HfO2 on (001)-oriented Ge, mean line of the regular Ge atoms inside the Ge in a stack
functional: HSE06 ΔSCF
remark: one small model of the interface
difference of the Ge 2p binding energy from that of gaseous GeH4 (the solid's counted from the valence band maximum of Ge, and the gas's from the vacuum level): -7.51 eV

relaxed-Si0.75Ge0.25(001)/SiO2 heterostructure, mean line of the regular Ge atoms inside the Si0.75Ge0.25 in a stack
functional: r2SCAN ΔSCF on HSE06 geometries
remark: one small model of the interface; the alloy is an ordered stand-in
Ge 2p binding-energy shift from gaseous GeH4, with the solid referenced to the VBM of Si0.75Ge0.25 and the gas to the vacuum level: -7.83 eV